| Compound | System | Method | Remark | Result |
|---|---|---|---|---|
| bare Ru(0001) | surface Ru atom (bonded to H and 9 Ru; level with the adsorbate-free surface's top heavy atom) beside intact adsorbed SiH2(NEt2)2, coverage 0.63 per nm² | r2SCAN on r2SCAN+rVV10 geometries | at best metastable, as a reacted form is lower | ground-state q$_{Bader}$(Ru) -0.04 e; final-state Bader charge of Ru, including the core-hole charge -0.31 e |
| an extra Ru atom in amorphous SiBCN with 8% H | charge -1, mean over cells' lowest sites | r2SCAN meta-GGA | the glass is a bond-switching model; charge or spin leaves the guest in some cells; the guest binds to a flaw of the glass in some cells | Ru Bader charge -0.01 e |